Crystal, Case, Method, Remark, Result
non-crystalline ZnSnO3, "reaction Sn-O + H2 → Sn-H + H-O of one molecule with one Sn-O bond, one Sn–O bond (1.96 Å, chosen for a low saddle-point energy), Sn under attack 5-fold coordinated by O, leaving O shared by 2 Zn and 1 Sn at 104° and 124° to the bond", r²SCAN+rVV10, this method missed its lab check on reaction energies; a learned potential made the glass; the search is unsure in glasses with a metal; reducing the cations instead may be far more favourable; the attacked bond doesn't fully break; the energy may include a settling of the glass, free energy change of the reaction at 25 °C with every gaseous species at 1 bar 0.90 eV; free energy change of the reaction at 400 °C with every gaseous species at 1 bar 1.40 eV; free energy change of the reaction at 900 °C with every gaseous species at 1 bar 2.07 eV
"SiBCN (amorphous, 8 at% H, model formula Si28B24N54C8H10)", "reaction B-N + HBr → B-Br + H-N of one molecule with one B-N bond, for a typical B–N bond of 1.43 Å, with 2 N and 1 C neighbors on the attacked B and 2 B and 1 Si on the leaving N, whose other bonds make angles of 107° and 120° with this bond", r²SCAN+rVV10, this method missed its lab check on reaction energies; the glass is a bond-switching model; other bonds change too; this glass's gap and easiest reactions may be those of defects; the attacked bond doesn't fully break, free energy change of the reaction at 25 °C with every gaseous species at 1 bar 1.68 eV; free energy change of the reaction at 400 °C with every gaseous species at 1 bar 2.30 eV; free energy change of the reaction at 900 °C with every gaseous species at 1 bar 3.11 eV
amorphous GeSe, "reaction Ge-Ge + H2O → Ge-OH + H-Ge of one molecule with one Ge-Ge bond, at one 2.47 Å bond picked as typical, with the attacked Ge bonded to 2 Se and 2 Ge, and the leaving Ge to 2 Se and 2 Ge at angles of 91°, 102° and 151° to the bond", r²SCAN+rVV10, this method missed its lab check on reaction energies; a learned potential made the glass, free energy change of the reaction at 25 °C with every gaseous species at 1 bar 1.68 eV; free energy change of the reaction at 400 °C with every gaseous species at 1 bar 2.26 eV; free energy change of the reaction at 900 °C with every gaseous species at 1 bar 2.99 eV
non-crystalline Zn2SiO4, "reaction Si-O + CH3OH → Si-OCH3 + H-O of one molecule with one Si-O bond, reaction at Si in 4-fold O coordination, cleaving a representative 1.62 Å bond to O that is linked to 1 Si and 2 Zn at 120° and 141° to the cleaved bond", r²SCAN+rVV10, this method missed its lab check on reaction energies; a learned potential made the glass; other bonds change too; the search is unsure in glasses with a metal, free energy change of the reaction at 25 °C with every gaseous species at 1 bar 2.25 eV; free energy change of the reaction at 400 °C with every gaseous species at 1 bar 3.04 eV; free energy change of the reaction at 900 °C with every gaseous species at 1 bar 4.04 eV
amorphous SrTiO3, "reaction Sr-O + HCl → Sr-Cl + H-O of one molecule with one Sr-O bond, at one 2.59 Å bond picked as typical, with the attacked Sr bonded to 7 O, and the leaving O to 1 Ti and 3 Sr at angles of 89°, 97° and 110° to the bond", r²SCAN+rVV10, this method missed its lab check on reaction energies; a learned potential made the glass; other bonds change too; the search is unsure in glasses with a metal; the molecule falls apart with no barrier; includes a lasting rearrangement of the glass, free energy change of the reaction at 25 °C with every gaseous species at 1 bar 0.20 eV; free energy change of the reaction at 400 °C with every gaseous species at 1 bar 0.77 eV; free energy change of the reaction at 900 °C with every gaseous species at 1 bar 1.51 eV
"a-SiOₓ (x = 1.75, Si40O70 model)", "reaction Si-O + HCl → Si-Cl + H-O of one molecule with one Si-O bond, at one 1.64 Å bond picked for a low product, with the attacked Si bonded to 3 O and 1 Si, and the leaving O to 2 Si at an angle of 139° to the bond", r²SCAN+rVV10, this method missed its lab check on reaction energies; the glass is a bond-switching model, free energy change of the reaction at 25 °C with every gaseous species at 1 bar 0.21 eV; free energy change of the reaction at 400 °C with every gaseous species at 1 bar 0.77 eV; free energy change of the reaction at 900 °C with every gaseous species at 1 bar 1.48 eV
non-crystalline HfSiO4, "reaction Si-O + HCl → Si-Cl + H-O of one molecule with one Si-O bond, reaction at Si in 4-fold O coordination, cleaving a representative 1.65 Å bond to O that is linked to 1 Si and 2 Hf at 125° and 137° to the cleaved bond", r²SCAN+rVV10, this method missed its lab check on reaction energies; a learned potential made the glass; other bonds change too; the search is unsure in glasses with a metal, free energy change of the reaction at 25 °C with every gaseous species at 1 bar 1.49 eV; free energy change of the reaction at 400 °C with every gaseous species at 1 bar 2.07 eV; free energy change of the reaction at 900 °C with every gaseous species at 1 bar 2.81 eV
non-crystalline TiSi2O6, "reaction Ti-O + NH3 → Ti-NH2 + H-O of one molecule with one Ti-O bond, for a representative 1.79 Å bond between the Ti under attack (bound to 4 O) and the leaving-group O (bound to 1 Si and 1 Ti, bond angle 129°)", r²SCAN+rVV10, this method missed its lab check on reaction energies; a learned potential made the glass; other bonds change too; the search is unsure in glasses with a metal; the attacked bond doesn't fully break, free energy change of the reaction at 25 °C with every gaseous species at 1 bar 0.83 eV; free energy change of the reaction at 400 °C with every gaseous species at 1 bar 1.47 eV; free energy change of the reaction at 900 °C with every gaseous species at 1 bar 2.27 eV
"hydrogenated amorphous silicon, with 10% H (modelled as H12Si108)", "reaction Si-H + H2S → Si-SH + H2 of one molecule with one Si-H bond, at one 1.5 Å bond picked for a low transition state, with the attacked Si bonded to 1 H and 3 Si, and the leaving H to 1 Si", r²SCAN+rVV10, this method missed its lab check on reaction energies; a learned potential made the glass; some cells of the glass have a lower form, "ΔrG at 25 °C and gas partial pressures of 1 bar each, with the by-product released as a gas -0.21 eV; ΔrG at 400 °C and gas partial pressures of 1 bar each, with the by-product released as a gas -0.09 eV; ΔrG at 900 °C and gas partial pressures of 1 bar each, with the by-product released as a gas 0.02 eV"
porous organosilicate glass (SiCOH) with two methyl groups to three Si (modelled as Si27C18O45H54), "reaction Si-CH3 + CH3OH → Si-OCH3 + CH4 of one molecule with one Si-CH3 bond, at one 1.83 Å bond picked as typical, with the attacked Si bonded to 3 O and 1 C, and the leaving C to 3 H and 1 Si at angles of 110°, 110° and 112° to the bond", r²SCAN+rVV10, this method missed its lab check on reaction energies; the glass is a bond-switching model, "ΔrG at 25 °C and gas partial pressures of 1 bar each, with the by-product released as a gas -1.10 eV; ΔrG at 400 °C and gas partial pressures of 1 bar each, with the by-product released as a gas -0.97 eV; ΔrG at 900 °C and gas partial pressures of 1 bar each, with the by-product released as a gas -0.78 eV"
"SiOCN (amorphous, 11 at% H, model formula Si40O40N18C10H14)", "reaction Si-O + H2S → Si-SH + H-O of one molecule with one Si-O bond, for cleavage of one 1.63 Å bond selected for a low transition-state energy, where the attacked Si has 4 O neighbors and the departing O has 2 Si neighbors, with an Si–O–Si angle of 156°", r²SCAN+rVV10, this method missed its lab check on reaction energies; the glass is a bond-switching model, free energy change of the reaction at 25 °C with every gaseous species at 1 bar 0.83 eV; free energy change of the reaction at 400 °C with every gaseous species at 1 bar 1.46 eV; free energy change of the reaction at 900 °C with every gaseous species at 1 bar 2.25 eV
non-crystalline MgSiO3, "reaction Si-O + H2 → Si-H + H-O of one molecule with one Si-O bond, reaction at Si in 4-fold O coordination, cleaving a representative 1.68 Å bond to O that is linked to 2 Si and 1 Mg at 90° and 154° to the cleaved bond", r²SCAN+rVV10, this method missed its lab check on reaction energies; a learned potential made the glass; other bonds change too; the search is unsure in glasses with a metal, free energy change of the reaction at 25 °C with every gaseous species at 1 bar 2.18 eV; free energy change of the reaction at 400 °C with every gaseous species at 1 bar 2.68 eV; free energy change of the reaction at 900 °C with every gaseous species at 1 bar 3.36 eV